Simulation summary

According to r2SCAN+rVV10 with HSE06 band edges, monolayer Bi2Te3 on PdTe2 (remark: this method failed a lab check: a barrier's change between two contacts, against spectra) has a Φ<sub>Bn</sub> of -0.502 eV and a Φ<sub>Bp</sub> of 0.939 eV.

At the r2SCAN+U+rVV10 level, Ni(CO3)(O2) (P1) shows a bulk/shear modulus ratio of 1.75, a compressional wave velocity of 4.53 km/s, a transverse acoustic velocity of 2.58 km/s, a Debye-averaged speed of sound of 2.87 km/s, a Debye temp. of 381 K and a minimum lattice contribution to the thermal conductivity of 1.1 W m-1 K-1.

According to r2SCAN shifted to the HSE06 gap, VCs<sub>3</sub>F<sub>8</sub> (P6<sub>3</sub>mc) has a direct optical absorption coefficient α at λ = 589 nm of 9.2 per μm.

According to DFT-r2SCAN, Mn<sub>2</sub>SrPN<sub>2</sub> (P2<sub>1</sub>) has a magnetization of 0.18 T and a spin polarization ratio at the Fermi level of -44 %.

According to r2SCAN with HSE06 band edges, Ta substituting for Ti in orthorhombic perovskite barium titanium oxide (remark: further charges may be stable; By its imaginary polar vibration the perfect crystal would distort at 0 K, and these numbers are for the undistorted form) has an E<sub>c</sub> − ε(1+/0) of 0.04 eV.

At the r2SCAN+rVV10 level, the 197Au Mössbauer spectrum of BaCaAuTe3 (Cmcm) shows a quadrupole splitting ΔE<sub>Q</sub> of Au of -0.27 mm/s, a main component V<sub>zz</sub> of the EFG tensor at Au of -2.38 ×10²¹ V/m² and an asymmetry parameter of the electric field gradient at Au of 0.59.

According to r2SCAN with HSE06 band edges, Br substituting for O in anatase titania (I4<sub>1</sub>/amd) (in the growth that favours it most) (remark: further charges may be stable) has a defect formation energy at the valence band maximum (q = +1) of -0.74 eV.

According to DFT-r2SCAN, Au<sub>2</sub>MgCa (R-3m) has a main component V<sub>zz</sub> of the EFG tensor at Au of 14.7 ×10²¹ V/m², an asymmetry parameter of the electric field gradient at Au of 0.00, an Au quadrupolar coupling constant C<sub>Q</sub> (absolute value) of 194 MHz and a highest-frequency Au NQR line of 97.1 MHz.

According to r2SCAN with HSE06 band edges, Al on top of AlGaN<sub>2</sub>(10-10) (remark: this method failed its lab check) has a Φ<sub>Bn</sub> of 1.39 eV and a Φ<sub>Bp</sub> of 2.79 eV.

According to DFT-r2SCAN, Ca6N3Se (P21/m) has a m<sub>e</sub>* along b of 1.1 m0, an effective mass of electrons at an angle of 5° to the crystallographic a axis of 1.3 m0 and an electron mass 5° off the ab-plane normal of 3.8 m0.

At the r2SCAN+U level, Mn<sub>2</sub>NbO<sub>7</sub>P (Cm) shows a P a-axis RMS displacement at 298 K of 0.063 angstrom, an rms vibrational amplitude of P in the b direction at 298 K of 0.088 angstrom, a 298 K rms displacement ⟨u_c²⟩^(1/2) of phosphorus atoms of 0.076 angstrom, an O a-axis RMS displacement at 298 K of 0.090 angstrom, an rms vibrational amplitude of O in the b direction at 298 K of 0.109 angstrom and a 298 K rms displacement ⟨u_c²⟩^(1/2) of oxygen atoms of 0.100 angstrom.

At the r2SCAN shifted to the HSE06 gap level, Rb₃KCu₂F₉ (P3̄m1, #164) shows a direct optical absorption coefficient α at λ = 589 nm of 5.3 per μm.

According to DFT-r2SCAN, Sr2NiIrGa4 (Amm2) has an Ir quadrupolar coupling constant C<sub>Q</sub> (absolute value) of 376 MHz and a highest-frequency Ir NQR line of 190 MHz.

According to r2SCAN with HSE06 band edges, Cl substituting for O in ordered Sn<sub>0.25</sub>Ge<sub>0.75</sub>O<sub>2</sub> (Immm) (site 4j at 0.5 0 0.31, in the growth that favours it most) (remark: further charges may be stable) has a midgap formation energy of 1.43 eV.

At the DFT-r2SCAN level, a neutral Ti vacancy in La4Ti3O12 (R-3) (site 6c at 0 0 0.42, Ti-rich) shows an energy of formation with atoms fixed at their unrelaxed positions of 16.84 eV and a change in total magnetic moment of 2 μ_B.

At the DFT-r2SCAN level, the 197Au Mössbauer spectrum of AuPdSe<sub>4</sub> (P2/m) shows a quadrupole splitting ΔE<sub>Q</sub> of Au of 2.91 mm/s, a main component V<sub>zz</sub> of the EFG tensor at Au of 26.9 ×10²¹ V/m² and an asymmetry parameter of the electric field gradient at Au of 0.35.